Calculated properties

| Formula | Space group | Case | Method | Result |
|---|---|---|---|---|
| Ga3Al2P5 | R3m | (11-20) surface, 3.9 Å film | DFT (PBEsol) | ionization potential 5.75 eV |
| Pt2Ni2GeSi3 | Pm | Pd substituting for Pt (site 1 of 2), 25% Pd | DFT (PBEsol) | DOS within ~0.4 eV of E_F 0.262 states/eV per atom |